1. CaCu4Zn2 (space group I4/mmm), (101) surface, slab thickness = 7.8 Å: HSE12s vacuum work function 4.21 eV
2. Sc3Pd2Al3Si (space group P31m), point defect Pd_{Sc}^0, 54-atom simulation cell: r2SCAN density of electronic states g(E) within roughly 0.4 eV on either side of the Fermi level 0.415 states/eV per atom
3. TiWCo4Ru2Al4 (space group Pmm2): r2SCAN formation enthalpy -0.50 eV per atom
4. HfSb2 (space group Pnnm), (010) surface, 11.2 Å film: SG4 (remark: doubtful: it includes the strain energy of another functional's geometry) surface energy γ 1.07 J m⁻²
5. SrRhNiSb2 (space group P4/nmm), (100) surface, 6.7 Å film: MACE-MPA-0 (machine-learned potential) surface energy γ 0.73 J m⁻²
6. Ti6PtSn2 (space group P-62m): HLE17 density of electronic states g(E) within roughly 0.4 eV on either side of the Fermi level 1.332 states/eV per atom
7. RbNaTlBi, (11-20) film, about 11 Å thick (on the ordered crystal's own axes), with Li for the outermost Na: PBEsol average distance from each atom to its closest neighbor 3.110 angstrom, vertical distance between the top and bottom atoms 8.521 angstrom, shortest interatomic distance between a substituted site and the remainder of the film 2.747 angstrom
8. YScAs2O8 (space group I-4m2), neutral Y-on-Sc antisite, 48-atom cell, from the pure elements: MACE-MPA-0+D3(BJ) (machine-learned potential) ΔEf -0.97 eV
9. TiPtAu (space group P4/nmm), (001) surface, slab thickness = 8.5 Å: TM density of electronic states g(E) within roughly 0.2 eV on either side of the Fermi level 0.955 states/eV per atom
10. Sn3SiGe4 (space group Amm2), point defect V_{Ge}^0 (site 3 of 3), 32-atom simulation cell: PBEsol density of electronic states g(E) within roughly 0.4 eV on either side of the Fermi level 0.249 states/eV per atom
11. spinel ZnGa2O4 (space group Fd-3m), point defect Rh_{Zn}, substitution level 1/4: PBEsol total magnetic moment per cell 3 Bohr magnetons, maximum local spin moment 1.865 Bohr magnetons
12. AgGaTe2 (space group R3m), (11-20) surface, 6.7 Å film: HSE06 ionization potential 5.55 eV